Simulation summary

DFT-r2SCAN gives Sc<sub>5</sub>CoIn<sub>2</sub> in Pbam, #55 a scandium 3d density of states at the Fermi energy per eV per scandium atom of 0.69, a cobalt 3d density of states at the Fermi energy per eV per cobalt atom of 0.20, an indium 5s density of states at the Fermi energy per eV per indium atom of 0.009 and an indium 5p density of states at the Fermi energy per eV per indium atom of 0.34. r2SCAN+rVV10 gives RhGeTe<sub>4</sub> in C2/m, #12 a rhodium 4d density of states at the Fermi energy per eV per rhodium atom of 0.27, a germanium 4s density of states at the Fermi energy per eV per germanium atom of 0.041, a germanium 4p density of states at the Fermi energy per eV per germanium atom of 0.11, a tellurium 5s density of states at the Fermi energy per eV per tellurium atom of 0.015 and a tellurium 5p density of states at the Fermi energy per eV per tellurium atom of 0.52. DFT-r2SCAN gives TiSb (titanium monoantimonide) in Cmcm, #63 a titanium 3d density of states at the Fermi energy per eV per titanium atom of 0.96, an antimony 5s density of states at the Fermi energy per eV per antimony atom of 0.008 and an antimony 5p density of states at the Fermi energy per eV per antimony atom of 0.12. DFT-r2SCAN gives La<sub>2</sub>Mn<sub>2</sub>C<sub>2</sub>N in C2/m, #12 a lanthanum 5d density of states at the Fermi energy per eV per lanthanum atom of 0.34, a lanthanum 4f density of states at the Fermi energy per eV per lanthanum atom of 0.087, a manganese 3d density of states at the Fermi energy per eV per manganese atom of 0.60, a carbon 2p density of states at the Fermi energy per eV per carbon atom of 0.20 and a nitrogen 2p density of states at the Fermi energy per eV per nitrogen atom of 0.11. DFT-r2SCAN predicts that PdCu<sub>3</sub>N (copper palladium nitride) in Pm-3m, #221 has a palladium 4d density of states at the Fermi energy per eV per palladium atom of 0.054, a copper 3d density of states at the Fermi energy per eV per copper atom of 0.033 and a nitrogen 2p density of states at the Fermi energy per eV per nitrogen atom of 0.044. DFT-r2SCAN predicts that Y<sub>5</sub>Ru<sub>4</sub>Ga in P4/mmm, #123 has an yttrium 4d density of states at the Fermi energy per eV per yttrium atom of 0.41, a ruthenium 4d density of states at the Fermi energy per eV per ruthenium atom of 0.50, a gallium 4s density of states at the Fermi energy per eV per gallium atom of 0.024 and a gallium 4p density of states at the Fermi energy per eV per gallium atom of 0.53. DFT-r2SCAN predicts that Sc<sub>4</sub>PdAg in F-43m, #216 has a scandium 3d density of states at the Fermi energy per eV per scandium atom of 1.13, a palladium 4d density of states at the Fermi energy per eV per palladium atom of 0.10 and a silver 4d density of states at the Fermi energy per eV per silver atom of 0.065. DFT-r2SCAN predicts that Au4GaSn in C2/m has a gold 5d density of states at the Fermi energy per eV per gold atom of 0.081, a gallium 4s density of states at the Fermi energy per eV per gallium atom of 0.12, a gallium 4p density of states at the Fermi energy per eV per gallium atom of 0.33, a tin 5s density of states at the Fermi energy per eV per tin atom of 0.085 and a tin 5p density of states at the Fermi energy per eV per tin atom of 0.40. DFT-r2SCAN gives Co<sub>2</sub>ZnC in R3m, #160 a cobalt 3d density of states at the Fermi energy per eV per cobalt atom of 0.76, a zinc 3d density of states at the Fermi energy per eV per zinc atom of 0.008 and a carbon 2p density of states at the Fermi energy per eV per carbon atom of 0.20. DFT-r2SCAN gives Hf<sub>3</sub>Pd<sub>12</sub>Cu in P4/mmm, #123 a hafnium 5d density of states at the Fermi energy per eV per hafnium atom of 0.22, a palladium 4d density of states at the Fermi energy per eV per palladium atom of 0.35 and a copper 3d density of states at the Fermi energy per eV per copper atom of 0.27. DFT-r2SCAN predicts that V2Cr4Zn3C3 in C2/c has a vanadium 3d density of states at the Fermi energy per eV per vanadium atom of 0.94, a chromium 3d density of states at the Fermi energy per eV per chromium atom of 0.94, a zinc 3d density of states at the Fermi energy per eV per zinc atom of 0.016 and a carbon 2p density of states at the Fermi energy per eV per carbon atom of 0.073. DFT-r2SCAN predicts that Y<sub>2</sub>B<sub>3</sub>C<sub>2</sub> in Cmmm, #65 has an yttrium 4d density of states at the Fermi energy per eV per yttrium atom of 0.56, a boron 2p density of states at the Fermi energy per eV per boron atom of 0.17 and a carbon 2p density of states at the Fermi energy per eV per carbon atom of 0.15.